[r²SCAN+U] rubidium iron oxide (Rb3FeO3) (C2/m), at 300 K: lattice thermal conductivity κL in the a direction = 1.1 W/m·K, phonon thermal conductivity along b = 0.72 W/m·K, κph ∥ c = 0.92 W/m·K
[r²SCAN+U] lithium manganese vanadium fluoride (LiMnVF6) (P321), at 300 K: κL = 3.3 W/m·K, lattice thermal conductivity without isotope scattering = 3.3 W/m·K, lattice thermal conductivity of a polycrystal with 100 nm grains = 2.7 W/m·K, lattice thermal diffusivity = 1.1 mm²/s, isochoric volumetric heat capacity = 3.07 MJ/(m³ K), heat-capacity-weighted anharmonic phonon linewidth as a percentage of frequency = 3.7